* PbZrCl2 (space group No. 164): r2SCAN+rVV10 mass density 6.25 g/cm3, cohesive energy (E_coh) 4.39 eV/atom, DOS(E_F) 0.205 per eV per atom
* Li2PtH6 (space group No. 225): r2SCAN+rVV10 mass density 4.87 g/cm3, energy relative to competing phases -56 meV per atom, cohesive energy (E_coh) 3.02 eV/atom
* RbLiCd2Bi2 (space group No. 164): DFT (r2SCAN) mass density 6.46 g/cm3, energy relative to competing phases 2 meV per atom, cohesive energy (E_coh) 1.89 eV/atom, DOS(E_F) 0.06 per eV per atom
* Rb(AsF3)(BF4) (space group No. 198): DFT (r2SCAN) mass density 3.11 g/cm3, energy relative to competing phases 18 meV per atom, cohesive energy (E_coh) 4.44 eV/atom